Computed values

[r²SCAN+rVV10] amorphous Al2O3 with 7.2 OH/nm², reaction W(CO)6 → W(CO)5* + CO, 1.11 nm² supercell (remark: one patch of a glass that a learned potential made; other bonds change too; the slab has a lower form): length of the new W-O bond in the product = 2.24 Å